Calculated properties

Compound & Space group & Functional & Magnetic moment [μB per atom] \\
\hline
V2O5 & I41 & PBE & 0.00 \\